{"compound": "Ga3InZn", "space_group": "I4mm, no. 107", "method": "PBEsol", "logarithmic mean energy of the phonons that couple [meV]": 6.6, "London penetration depth without defects [nm]": 34, "coherence length without defects [nm]": 210, "spread of the superconducting gap over the Fermi surface [%]": 26, "product of λ and the phonons' mean square energy [meV²]": 101}
{"compound": "InMo2Ti3", "space_group": "P4/mmm, no. 123", "method": "PBEsol", "logarithmic mean energy of the phonons that couple [meV]": 18.1, "London penetration depth without defects [nm]": 52, "coherence length without defects [nm]": 120, "spread of the superconducting gap over the Fermi surface [%]": 65, "product of λ and the phonons' mean square energy [meV²]": 261}
{"compound": "Tc3ReSc2", "space_group": "P63/mmc, no. 194", "method": "PBEsol", "logarithmic mean energy of the phonons that couple [meV]": 16.2, "London penetration depth without defects [nm]": 64, "coherence length without defects [nm]": 16, "spread of the superconducting gap over the Fermi surface [%]": 52, "product of λ and the phonons' mean square energy [meV²]": 386}
{"compound": "Sn2La", "space_group": "Cmmm, no. 65", "method": "PBEsol", "logarithmic mean energy of the phonons that couple [meV]": 8.5, "London penetration depth without defects [nm]": 55, "coherence length without defects [nm]": 730, "product of λ and the phonons' mean square energy [meV²]": 61}